Compound & Symmetry & Case & Theory & Remark & Result \\
\hline
diamond-cubic germanium & Fd$\bar{3}$m & In substitutional complexed with a Bi substitutional, expt. lattice, Q = 0 & DFT-r2SCAN & such values missed their lab check; one k-point can split like atoms by about 0.3 eV & Ge 2p ΔBE (initial state, defective minus perfect crystal, 3-atom average at 3.1 Å from the defect center) -0.43 eV; Ge 2p ΔBE (initial state, defective minus perfect crystal, 3-atom average at 3.4 Å from the defect center) 0.12 eV; Ge 2p ΔBE (initial state, defective minus perfect crystal, 5-atom average at 4.3 Å from the defect center) 0.06 eV; Ge 2p ΔBE (initial state, defective minus perfect crystal, 3-atom average at 5.0 Å from the defect center) -0.09 eV \\
rutile GeO2 & P42/mnm & Ga on Ge's site next to Si on Ge's site, charge -1 & DFT-r2SCAN & such values missed their lab check & initial-state Ge 2p core-level binding-energy shift relative to the perfect crystal (single atom 4.3 Å from the defect center, lower value of the 2 inequivalent sites at that distance) -0.46 eV; Ge 2p BE shift vs. defect-free bulk in the initial-state approximation (single atom 4.3 Å from the defect centre, higher-valued of 2 environments at this distance) -0.18 eV \\